Computed values

heavily sulfur-doped β-Ga2O3 (C2/m) with dopants occupying 5.56% of the oxygen sites (3.2×10²¹ atoms/cm³), periodic array of neutral dopants, site beside 3 Ga (1 of them tetrahedral), at the undoped r2SCAN lattice, no spin-orbit coupling | TASK on r²SCAN geometries (remark: not checked against measurements; the valence band edge is ill-defined) | theoretical mean energy of the lowest impurity band in the gap (above the valence band edge) 0.32 eV | theoretical bottom of the lowest impurity band in the gap (above the valence band edge) 0.11 eV | theoretical top of the lowest impurity band in the gap (above the valence band edge) 0.50 eV | filling of the lowest impurity band in the gap 100 % | share on S of the lowest impurity band in the gap 30 % | share on S's neighbors of the lowest impurity band in the gap 9 %